Calculated properties

tetragonal Au1 In5 Sc1 (No. 123), uniaxially strained by -3% along [001] / r²SCAN / density of states within about 0.2 eV of the Fermi level 0.424 states/eV per atom / energy relative to the unstrained cell 4.751 meV/atom / uniaxial stress, positive in tension -2.230 GPa
tetragonal Mo1 Nb5 Sn2 (No. 115), biaxially strained by -1% in the (001) plane / r²SCAN / density of states within about 0.2 eV of the Fermi level 0.952 states/eV per atom / energy relative to the unstrained cell 3.962 meV/atom / mean in-plane stress, positive in tension -3.596 GPa
orthorhombic Al1 In3 Sr4 (No. 25), sheared by +2.4% between the [100] and [001] axes / r²SCAN / density of states within about 0.2 eV of the Fermi level 0.524 states/eV per atom / energy relative to the unstrained cell 0.747 meV/atom / shear stress 0.300 GPa
Rh2NiCuAl4 (Amm2), at 20 GPa / GGA-PBEsol / density of states within about 0.2 eV of the Fermi level 0.349 states/eV per atom
tetragonal C1 Co1 Mg1 Rh2 (No. 123) / r²SCAN / density of states within about 0.2 eV of the Fermi level 0.376 states/eV per atom / spin polarisation near the Fermi level -57.01 % / shear modulus (Hill average) 101.5 GPa / Young's modulus (Hill average) 260.1 GPa / elastic constant C11 400.6 GPa / elastic constant C12 121.6 GPa
orthorhombic Hf4 Mo1 Ti1 (No. 38), under 4 GPa / GGA-PBEsol / density of states within about 0.2 eV of the Fermi level 1.263 states/eV per atom
C15 TiCo2 (Fd-3m) / LAK / density of states within about 0.2 eV of the Fermi level 1.341 states/eV per atom
rhombohedral Co1 Fe1 (No. 166) / r²SCAN (remark: doubtful: it relaxed to a cell whose proportions differ from the given one's by over 8%) / density of states within about 0.2 eV of the Fermi level 0.679 states/eV per atom / mean Fermi velocity 4.182 10⁵ m/s / spin polarisation near the Fermi level -63.73 % / largest spin moment on one atom 2.927 μB; vs measured: Co1 Fe1 (Pm-3m): ordered moment = 2.8 μB (for Fe, ordered alloy, approximate, neutron diffraction and magnetization)